DFT results

ilmenite-type LiNbO₃ (space group R-3, rhombohedral), (10-11) facet, film 17.3 angstroms in thickness | rev-vdW-DF2 (remark: doubtful: it includes the strain energy of another functional's geometry) | γ_surf 0.94 J/m2
AgInCuSn (space group Pmn2₁, orthorhombic), (100) facet, film 4.1 angstroms in thickness | PBEsol+D3(BJ) (remark: doubtful: it includes the strain energy of another functional's geometry) | γ_surf 1.22 J/m2
alpha-Y, (10-10) facet, film 12.5 angstroms in thickness | PBEsol | γ_surf 1.06 J/m2
CoNiSi₂ (space group Pmc2₁, orthorhombic), (010) facet, film 11.6 angstroms in thickness | PET-OMat-S (machine-learned potential) | γ_surf 2.89 J/m2
Sc3AlN4 (space group C2/m), (010) surface, 7.8 Å film | r²SCAN | γ_surf 2.89 J/m2
FeSi-type PtGa, (001) facet, film 5.0 angstroms in thickness | PBE | γ_surf 0.97 J/m2
Pb₂SSe (space group R-3m, rhombohedral), (11-20) facet, film 6.5 angstroms in thickness | LDA (remark: doubtful: it includes the strain energy of another functional's geometry) | γ_surf 0.71 J/m2
chalcopyrite AgAlSe2 (space group I-42d), (110) surface, 6.4 Å film | PBE | γ_surf 0.31 J/m2
θ-CuGa₂, (001) facet, film 17.3 angstroms in thickness | PET-OMat-S (machine-learned potential) | γ_surf 0.77 J/m2
In₂GaAlP₄ (space group Cm, monoclinic), (010) facet, film 10.0 angstroms in thickness | PET-MAD-S 1.6 (machine-learned potential) | γ_surf 0.80 J/m2
HfTa₂C₃ (space group I4/mmm, tetragonal), (001) facet, film 13.5 angstroms in thickness | MACE-MPA-0 (machine-learned potential) | γ_surf 2.10 J/m2
NbW₂CrP₂ (space group P4mm, tetragonal), (110) facet, film 9.0 angstroms in thickness | PET-OMat-S (machine-learned potential) | γ_surf 1.65 J/m2
MgZnO₂ (space group R-3m, rhombohedral), (10-10) facet, film 4.4 angstroms in thickness | PBE | γ_surf 1.71 J/m2
PtPd2 (space group I4/mmm), (001) surface, 11.9 Å film | WC (remark: doubtful: it includes the strain energy of another functional's geometry) | γ_surf 1.91 J/m2
IrNiSi₂ (space group Pmm2, orthorhombic), (110) facet, film 4.5 angstroms in thickness | MACE-MPA-0 (machine-learned potential) | γ_surf 1.10 J/m2
PdNi₅ (space group C2/m, monoclinic), (100) facet, film 6.2 angstroms in thickness | PET-OMat-S (machine-learned potential) | γ_surf 2.12 J/m2
YNbO₄ (space group P2/c, monoclinic), (001) facet, film 7.9 angstroms in thickness | PBEsol (remark: doubtful: the cells may differ in a second way, such as a distortion that only some of them made, so their differences needn't come from the stated change) | γ_surf 0.98 J/m2
Ni (space group Fm-3m), (111) surface, 4.0 Å film | PBEsol | γ_surf 2.28 J/m2; vs lab value: Ni (Fm-3m): mean surface energy = 1.94 J/m² (at melting point, in vacuum, zero creep)
AuCuGe₂ (space group P-3m1, trigonal), (10-10) facet, film 13.7 angstroms in thickness | PET-OMAD-S (machine-learned potential) | γ_surf 0.81 J/m2
SiGeO₄ (space group Cmmm, orthorhombic), (100) facet, film 12.3 angstroms in thickness | SevenNet-0 (machine-learned potential) | γ_surf 1.03 J/m2
FePdAs₂Se₂ (space group P2₁, monoclinic), (100) facet, film 11.7 angstroms in thickness | PBEsol (remark: doubtful) | γ_surf 1.03 J/m2
moncheite (PtTe₂), (11-20) facet, film 8.1 angstroms in thickness | PET-MAD-S 1.6 (machine-learned potential) | γ_surf 0.83 J/m2
beta-cristobalite SiO₂ (space group I-42d, tetragonal), (110) facet, film 5.3 angstroms in thickness | PBE (remark: doubtful: it includes the strain energy of another functional's geometry) | γ_surf 1.26 J/m2; vs lab value: SiO2 (amorphous): mean surface energy = 0.259 J/m² (296 K, surface in air, HF solution calorimetry)
trirutile MgTa₂O₆, (001) facet, film 18.4 angstroms in thickness | PBEsol | γ_surf 2.25 J/m2
TiN, (001) facet, film 10.5 angstroms in thickness | SevenNet-0 (machine-learned potential) | γ_surf 1.47 J/m2
purple plague (Al₂Au), (111) facet, film 10.4 angstroms in thickness | EAM (force field) | γ_surf 0.71 J/m2
TiW₆ (space group C2/m, monoclinic), (110) facet, film 4.3 angstroms in thickness | r²SCAN (remark: doubtful: it includes the strain energy of another functional's geometry) | γ_surf 3.58 J/m2
RhPb₂ (space group I4/mcm, tetragonal), (101) facet, film 8.8 angstroms in thickness | optB88-vdW (remark: doubtful: it includes the strain energy of another functional's geometry) | γ_surf 0.56 J/m2
hexagonal WN (space group P-6m2, hexagonal), (11-20) facet, film 7.2 angstroms in thickness | PBE | γ_surf 1.78 J/m2
B₃AlN₄ (space group P3m1, trigonal), (11-20) facet, film 6.7 angstroms in thickness | SevenNet-l3i5 (machine-learned potential) | γ_surf 0.53 J/m2
V₃CN₂ (space group P-3m1, trigonal), (10-10) facet, film 7.6 angstroms in thickness | PBE | γ_surf 2.09 J/m2
FeCoB (space group Fmmm, orthorhombic), (110) facet, film 3.5 angstroms in thickness | PBEsol | γ_surf 2.95 J/m2